TaAlBa2O6 in Fm-3m, #225 by DFT-PBEsol (remark: doubtful) => hole effective mass (harmonic mean over directions) 1.180 m₀
Bi2SrO6 in P-31m, #162, uniaxially strained by +3% along [11-20] by DFT-PBEsol => optical transition energy (median) 6.592 eV, E_strained − E_unstrained 4.867 meV atom⁻¹, σ (uniaxial, tension positive) 3.434 GPa